DFT results

Rb2ZrClI3Br2 in Cm
functional: mBEEF
remark: doubtful
direction-averaged hole mass mh (harmonic mean): 1.291 m_e

Cu2InAlS4 in I-42m, on the lattice of Cu2GaAlS4
functional: r2SCAN
calculated smallest direct gap: 1.210 eV

Sn3Ge2Si3 in P3m1, at 1 GPa
functional: PBEsol
D(E) averaged from about 0.2 eV below to about 0.2 eV above EF: 0.188 states/eV per atom

nickel orthogermanate in Fd-3m, +2% biaxial strain in the (001) plane
functional: HSE06
lowest Γ-point phonon frequency excluding acoustic modes (imaginary reported as negative): 150.0 cm-1

tantalum diphosphide in C2/m
functional: r2SCAN
remark: without LO-TO splitting
highest phonon wavenumber at q = 0 (without LO–TO splitting): 455 cm-1

Na4Be4AsP3 in I4mm
functional: r²SCAN+D3(BJ)-ATM
electron effective mass: 0.44 m_e

BaSr3S4 in P4/mmm
functional: HSE06
volume: 29.0 Å³ per atom

HfNb3P2 in I4mm
functional: PET-OMAD-S (machine-learned potential)
C44: 72.37 GPa
VRH Poisson's ratio: 0.400